First-principles data

formula & symmetry & case & method & result \\
\hline
Ba2ScIrO6 & Fm-3m & bromine-on-oxygen substitution, 1/18 substitution & optPBE-vdW & N(E) within ~0.4 eV of EF 0.444 states/eV per atom; spin polarization P close to the Fermi level -22.92 %; net spin magnetisation per cell 3.609 Bohr magnetons; maximum spin magnetic moment on a single atom 0.862 Bohr magnetons \\
AgNiS2 & P63/mmc & (11-20) surface, 5.0 Å film & DFT-r2SCAN & N(E) within ~0.2 eV of EF 0.428 states/eV per atom \\